Computed values

## tetragonal Ag2BiO4 (I41/a)
PBEsol results
volume: 13.1 Å³/atom

## CaLa2Pt2 (P4/mbm), (100) surface, 11.9 Å film
vdW-DF-cx results
density of states within about 0.2 eV of the Fermi level: 0.943 states/eV per atom